First-principles data

InSn$_{2}$Br$_{5}$ (I4/mcm, #140); r²SCAN+rVV10; theoretical least direct gap 2.43 eV
CsRbPtP$_{2}$ (Cmcm, #63); HSE06; theoretical least direct gap 1.70 eV
CsAuUTe$_{3}$ (Cmcm, #63); HSE06; theoretical least direct gap 1.48 eV
KBiSCl$_{2}$ (P2$_{1}$/m, #11); HSE06; theoretical least direct gap 2.46 eV